Computed values

## monoclinic (P21/c) ZrO2 with Mg on 6.25% of the cation sites and compensating vacancies on 3.12% of the O sites, clamped to the polar phase's (111) plane at +2% biaxial strain, in its own lowest orientation, one quasi-random Zr30Mg2O62 cell
r²SCAN+rVV10 results
CN_eff(Mg): 5.7
mean bond length around Mg: 2.111 Å
CN_eff(Zr): 6.6
mean bond length around Zr: 2.135 Å
CN_eff(O): 3.4
mean bond length around O: 2.132 Å

## wurtzite Al0.75Sc0.25N with Mg on 8.33% of the cation sites and Hf on 8.33% of the cation sites, stress-free, one quasi-random Al28Sc12Hf4Mg4N48 cell
r²SCAN+rVV10 results
CN_eff(Mg): 3.9
mean bond length around Mg: 2.072 Å
CN_eff(N): 3.8
mean bond length around N: 1.957 Å

## wurtzite Al0.67Sc0.33N with Mg on 8.33% of the cation sites and Hf on 8.33% of the cation sites, stress-free, one quasi-random Al24Sc16Hf4Mg4N48 cell
r²SCAN+rVV10 results
CN_eff(Mg): 3.9
mean bond length around Mg: 2.081 Å
CN_eff(N): 3.8
mean bond length around N: 1.977 Å

## Be-doped rock-salt MgO (2 Be replacing Mg in 16 formula units), one quasi-random cell, (001) film at +1% biaxial strain, space group P1
r²SCAN+rVV10 results
remark: not checked against measurements
CN_eff(Mg): 5.8
maximum displacement of magnesium atoms from their ideal sites: 0.13 Å
maximum displacement of oxygen atoms from their ideal sites: 0.21 Å

## vacancy-compensated Mg-doped Pca2₁ HfO2, Mg on 3.12% of cation sites and vacancies on 1.56% of O sites, (001) film at +3% biaxial strain, one quasi-random Hf31MgO63 cell
r²SCAN+rVV10 results
CN_eff(Mg): 5.0
mean bond length around Mg: 2.083 Å
CN_eff(Hf): 6.4
mean bond length around Hf: 2.139 Å
CN_eff(O): 3.3
mean bond length around O: 2.139 Å

## polar orthorhombic (Pca21) ZrO2 with Mg on 3.12% of the cation sites and compensating vacancies on 1.56% of the O sites, clamped to the polar phase's (001) plane at +1% biaxial strain, in its own lowest orientation, one quasi-random Zr31MgO63 cell
r²SCAN+rVV10 results
CN_eff(Mg): 5.3
mean bond length around Mg: 2.103 Å
CN_eff(Zr): 6.6
mean bond length around Zr: 2.146 Å
CN_eff(O): 3.4
mean bond length around O: 2.144 Å

## Mg-doped tetragonal (P42/nmc) Hf0.5Zr0.5O2 with Mg on 3.12% of cation sites and compensating vacancies on 1.56% of O sites, clamped to the polar phase's (111) plane at 0% biaxial strain, in its own lowest orientation, one quasi-random Zr16Hf15MgO63 cell
r²SCAN+rVV10 results
CN_eff(Mg): 4.8
mean bond length around Mg: 2.079 Å
CN_eff(Hf): 6.6
mean bond length around Hf: 2.134 Å
CN_eff(Zr): 6.7
mean bond length around Zr: 2.153 Å

## wurtzite ZnO doped with 66.7% Mg on the cation sites, (0001) film at +1% biaxial strain, one quasi-random Mg32Zn16O48 cell
r²SCAN+rVV10 results
CN_eff(Mg): 4.0
mean bond length around Mg: 1.972 Å
CN_eff(Zn): 4.0
mean bond length around Zn: 1.982 Å
CN_eff(O): 4.0
mean bond length around O: 1.975 Å

## wz-ZnO with Mg on 50% of all cation sites, added plane by plane to adjacent (0001) layers, stress-free, Zn24Mg24O48 cell
r²SCAN+rVV10 results
CN_eff(Mg): 4.0
mean bond length around Mg: 1.964 Å
CN_eff(Zn): 4.0
mean bond length around Zn: 1.973 Å
CN_eff(O): 4.0
mean bond length around O: 1.969 Å